Computed values

DFT-r2SCAN run on amorphous InGaZnO4, O atom (bonded to 2 In and 1 Ga; 2.69 Å from the defect) at an O vacancy holding one H (charge -1; as H on metal; the missing O was bonded to 1 In, 1 Ga and 1 Zn; nearest metals Ga at 1.4 Å, In at 1.7 Å, Zn at 2.2 Å, Zn at 3.3 Å and In at 3.5 Å) (remark: not checked against measurements; a learned potential made the glass; metals trap two of the electrons, and in HSE06 such forms are almost never as stable as charge +1; without the cell's charged background, about 0.2 eV higher per unit of positive charge; with the core hole its sign may differ) finished: initial-state O 1s binding-energy shift (relative to its element's mean in the defect-free film) = -0.02 eV, initial-state O 1s binding-energy shift (relative to the same atom without the defect) = 0.13 eV
DFT-r2SCAN run on amorphous mixed oxide of indium, gallium and zinc in the atomic proportions 2:1:1, O atom (bonded to 1 In and 2 Ga; 1.80 Å from the defect) at interstitial H (charge +1; as a hydroxyl; nearest metals In at 2.6 Å, Ga at 2.6 Å, In at 2.6 Å, Ga at 2.6 Å and In at 2.9 Å) (remark: not checked against measurements; a learned potential made the glass; includes a lasting rearrangement of the glass; without the cell's charged background, about 0.2 eV higher per unit of positive charge; with the core hole its sign may differ) finished: initial-state O 1s binding-energy shift (relative to its element's mean in the defect-free film) = -0.06 eV, initial-state O 1s binding-energy shift (relative to the same atom without the defect) = -0.25 eV
DFT-r2SCAN run on amorphous mixed oxide of indium, gallium and zinc in the atomic proportions 2:1:3, O atom (bonded to 3 In and 2 Zn; 2.66 Å from the defect) at interstitial H (charge -1; as H on metal; nearest metals In at 1.8 Å, In at 2.5 Å, In at 2.9 Å, In at 3.2 Å and Zn at 3.3 Å) (remark: not checked against measurements; a learned potential made the glass; usually not the lowest form at this charge; without the cell's charged background, about 0.2 eV higher per unit of positive charge; with the core hole its sign may differ) finished: initial-state O 1s binding-energy shift (relative to its element's mean in the defect-free film) = 0.44 eV, initial-state O 1s binding-energy shift (relative to the same atom without the defect) = 0.06 eV
DFT-r2SCAN run on amorphous mixed oxide of indium, gallium and zinc in the atomic proportions 1:3:2, O atom (bonded to 1 Ga and 3 Zn; 2.77 Å from the defect) at an O vacancy holding two H (charge 0; as two H on metals; the missing O was bonded to 1 In, 1 Ga and 2 Zn; nearest metals Zn at 1.7 Å, Ga at 1.9 Å, Zn at 2.3 Å, In at 2.4 Å and Zn at 3.5 Å) (remark: not checked against measurements; a learned potential made the glass; with the core hole its sign may differ) finished: initial-state O 1s binding-energy shift (relative to its element's mean in the defect-free film) = 0.67 eV, initial-state O 1s binding-energy shift (relative to the same atom without the defect) = 0.09 eV